{"formula": "monoclinic K₂Np₂VS₆", "sg": "#12", "xc": "r2SCAN+rVV10", "E_f [eV/atom]": -1.7}
{"formula": "Sc6MoBi2", "sg": "P-62m", "xc": "r2SCAN", "E_f [eV/atom]": -0.5}
{"formula": "hexagonal TiCu₃Al₂", "sg": "#194", "xc": "r2SCAN", "E_f [eV/atom]": -0.3}
{"formula": "MgAg14Al", "sg": "Amm2", "xc": "r2SCAN", "E_f [eV/atom]": 0.0}
{"formula": "Mg2AuSn", "sg": "P4/mmm", "xc": "r2SCAN", "E_f [eV/atom]": -0.3}
{"formula": "tetragonal ordered Hf₁.₅Ti₀.₅Pd", "sg": "#99", "xc": "r2SCAN", "E_f [eV/atom]": -0.5}
{"formula": "Ag8Cr3O12I2", "sg": "P63/m", "xc": "r2SCAN", "E_f [eV/atom]": -1.0}
{"formula": "monoclinic Sr₄Pd₂Al₃", "sg": "#12", "xc": "r2SCAN", "E_f [eV/atom]": -0.5}
{"formula": "cubic BaSrCrSnO₆", "sg": "#216", "xc": "r2SCAN+U", "E_f [eV/atom]": -2.5}
{"formula": "hexagonal Y₃Mg₃PdAu₂", "sg": "#189", "xc": "r2SCAN", "E_f [eV/atom]": -0.7}
{"formula": "tetragonal YAuZnGa₂", "sg": "#119", "xc": "r2SCAN", "E_f [eV/atom]": -0.6}
{"formula": "tetragonal Ba₂Au₇Sb", "sg": "#115", "xc": "r2SCAN", "E_f [eV/atom]": -0.5}
{"formula": "tetragonal Y₄HfAs₅", "sg": "#87", "xc": "r2SCAN", "E_f [eV/atom]": -1.7}
{"formula": "monoclinic Cs₃Fe₂Br₈", "sg": "#12", "xc": "r2SCAN+U+rVV10", "E_f [eV/atom]": -1.4}
{"formula": "trigonal CsRbWF₆", "sg": "#163", "xc": "r2SCAN+U", "E_f [eV/atom]": -2.9}
{"formula": "trigonal Mg₃ZrNi₈", "sg": "#156", "xc": "r2SCAN", "E_f [eV/atom]": -0.3}